Simulation summary

We ran ωB97M-V/SMD//B3LYP-D4 on aqueous-phase OH⁻ attack cleaving the Zr–N linkage of the ZrF₃-NHZr(OH)₃ cluster representing an oxidized zirconium nitride surface (3 additional explicit water molecules, 1 M etchant, hydrolysis) (remark: this method missed its lab check; includes the metal's uptake of water; the metal may hold too few waters; forms with a further bridge, which can be much lower, were left out) and found that its Gibbs free energy of association of the separated reactants into the reactant complex at 25 °C is -229.8 kJ mol⁻¹.

When a Zn atom (bonded to 5 O; to 4 O without the defect; 2.84 Å from the defect) at interstitial H (charge -1; as a hydroxyl; nearest metals Zn at 2.4 Å, In at 2.5 Å, Zn at 2.8 Å, Zn at 2.8 Å and Zn at 2.9 Å) in indium zinc oxide (amorphous, 2 In per 1 Zn) is calculated with LAK on r²SCAN geometries (remark: such values missed their lab check; a learned potential made the glass; it may ionize in a larger cell; metals trap two of the electrons, and in HSE06 such forms are almost never as stable as charge +1; includes a lasting rearrangement of the glass), the QCC C_Q for Zn-67 is -9.8 MHz.

We ran optB88-vdW//rev-vdW-DF2 on the decomposition of surface-bound OC(O)CFO to surface-bound CFC(O)O and oxygen adatom on Ir(100) (remark: not checked against measurements) and found that its reaction energy relative to isolated adsorbed species, without coadsorbate interactions is -0.36 eV.

When the silylation channel of the gas-phase InF₃ + SiHCl₃ reaction leading to In(SiCl₃)F₂ + HF is calculated with r²SCAN-D4//ωB97X-D3(BJ) (remark: not checked against measurements), the enthalpy of reaction at 298 K is 0.3 kJ mol⁻¹.

When polar o-HfO₂ co-doped on the cation sublattice with Si (3.12%) and Ce (3.12%) (fully relaxed, single Hf₃₀SiCeO₆₄ SQS) is calculated with LDA, the orientationally averaged static dielectric constant, clamped cell is 22.3, the low-frequency dielectric constant along [100], the long axis, at constant strain is 19.5, the static relative permittivity εr along the b axis at constant strain is 24.4 and the static dielectric constant along the polar c axis at fixed strain is 22.9.

We ran HSE06 on Se-site F (F_{Se}) in 2H-tungsten diselenide (remark: unreliable, as a larger cell changes the relaxation energy greatly; this method missed its lab check on levels) and found that its dFC (electron capture, initial charge state +1) is 0.53 eV.

We ran HSE06 on a Si vacancy close to the SiO₂/strained Si₀.₅Ge₀.₅(001) interface (in-plane lattice constant of Si) (mixed Ge/O/Si coordination (1/2/1), 0.6 Å inside a-SiO₂ from interface 1) (remark: one site in one model; its rebonding leaves an atom further out short of a bond; not converged with the cell's size; this method missed its lab check) and found that its vertical CTL from q = -2 to q = -1 with respect to the Si₀.₅Ge₀.₅ VBM is 0.25 eV, its reorganization energy in the final charge state, q = -2 → -1 is 0.38 eV and its 1D configuration coordinate offset ΔQ, charge states -1/-2 is 3.7 amu^½ Å.

We ran HSE06 + a hydrogenic model with r²SCAN's band mass on As-site I (I_{As}) in ordered AlSb₀.₅As₀.₅ (space group P4̄m2) (alloy with an ordered atomic arrangement) (remark: spin-orbit coupling matters here, and is left out) and found that its trap level Et − Ev (2+/+) is 1.25 eV, its trap depth Ec − Et (2+/+) is 0.10 eV, its trap level Et − Ev (+/0) is 1.32 eV and its trap depth Ec − Et (+/0) is 0.02 eV.

We ran TASK on an O vacancy with 2 N in place of 2 O beside it near the interface of Al2O3 on Si(001) (0.2 Å into amorphous Al₂O₃ from interface 1, the upper Si(001) face against Al₂O₃) (remark: one site in one model; one charge is only metastable; its rebonding leaves an atom further out short of a bond; the same calculation in HSE06 missed its lab check) and found that its +2/+1 trap level above the silicon valence band edge is -0.12 eV.

We ran HSE06 on r²SCAN geometries on an O atom (bonded to 3 In; to 4 In without the defect; 3.70 Å from the defect) at interstitial H (charge -1; as a hydroxyl; nearest metals In at 2.5 Å, In at 2.6 Å, In at 2.7 Å, In at 2.9 Å and In at 3.0 Å) in amorphous-phase In₂O₃ (remark: such values missed their lab check; a learned potential made the glass; it may ionize in a larger cell; metals trap two of the electrons, and in HSE06 such forms are almost never as stable as charge +1; the sign means little, as η is near 1) and found that its ¹⁷O NMR quadrupolar coupling parameter C_Q is 3.64 MHz.

We ran r2SCAN on an O atom (bonded to 3 In and 1 Ga at 1.97 to 2.40 Å) in indium gallium oxide (amorphous, 1 In per 1 Ga) (undefected host, quenched structure no. 8) (remark: such values missed their lab check; a learned potential made the glass) and found that its ¹⁷O NMR quadrupolar coupling parameter C_Q is 4.33 MHz and its asymmetry parameter η of the electric field gradient tensor is 0.72.

We ran DLPNO-CCSD(T)/CBS//B3LYP-D4 plus ωB97M-V/SMD solvation on the cleavage of the In–As bond by aqueous OH⁻ in the In(OH)₂(H₂O)-AsH₂ cluster model of InAs (1 further explicit water, etchant at 1 mol/L, an alternative to the lowest path found, hydrolysis) (remark: this method missed its lab check; the metal has fewer neighbors than in many solids, so may react far more easily than its film; the metal may hold too few waters; with so few waters the barrier may be far off; ωB97M-V's barriers on metals are below measured ones) and found that its overall free-energy barrier ΔG‡ (25 °C, largest climb from the reactants or any earlier minimum) is 112.7 kJ mol⁻¹.

When an isolated [111] wire in vacuum, 0.63 nm in diameter, of titanium mononitride (space group Fm3̄m) (24 atoms per unit cell, composition Ti₁₂N₁₂) is calculated with r2SCAN (remark: magnetic here, unlike the bulk, perhaps spuriously; another spin state competes), the minimum local magnetic moment (negative if antiparallel to the largest) is -0.30 Bohr magnetons and the net total of the atom-resolved magnetic moments (24-atom cell) is 0.52 Bohr magnetons.

When gaseous CuCp(SMe2) (name: (cyclopentadienyl)(dimethyl sulfide)copper) is calculated with binary-encounter-Bethe (BEB) theory on G0W0 levels//ωB97X-D3(BJ) (remark: not checked against measurements), the Maxwellian-averaged ionization rate coefficient at an electron temperature of 2 eV is 1.4e-15 m³/s, the Maxwellian-averaged ionization rate coefficient at an electron temperature of 3 eV is 7.7e-15 m³/s, the Maxwellian-averaged ionization rate coefficient at an electron temperature of 5 eV is 4e-14 m³/s and the Maxwellian-averaged ionization rate coefficient at an electron temperature of 10 eV is 1.8e-13 m³/s.

When a shorted capacitor of polar (Pca21) Hf0.5Zr0.5O2 (001) between Ti-ended TiN(111) electrodes (8 cation planes thick, ordered alloy, at +1% biaxial strain, rock-salt TiN strained to fit the film, abrupt single-domain model, polarization counted from cubic fluorite, planes counted from the interface that the polarization points away from) is calculated with r²SCAN+rVV10 (remark: not checked against measurements), the cation ⟨q_Bader⟩ in cation layer 7 is 2.61 e and the cation ⟨q_Bader⟩ in cation layer 8 is 1.86 e.

When brittle cleavage along a (111) sheet of O solutes occupying Si lattice sites in cobalt disilicide (space group Fm3̄m) (fluorite-type structure, 2.05 O per nm² (1 per 4 primitive surface cells), charge-neutral cell, cleaved between atomic planes 1.53 Å apart, Si-terminated on both sides) is calculated with r2SCAN (remark: r2SCAN probably overstates the clean faces' magnetism), the energy per unit area to pull the two halves far apart without relaxation is 2.954 J/m2.